DFT results

Crystal & Space group & Functional & Density of states within about 0.2 eV of the Fermi level [states/eV per atom] & Spin polarisation near the Fermi level [%] & Largest spin moment on one atom [μB] \\
\hline
Fe2GaSb & P21, monoclinic & GGA-PBEsol & 0.949 & -55.12 & 1.731 \\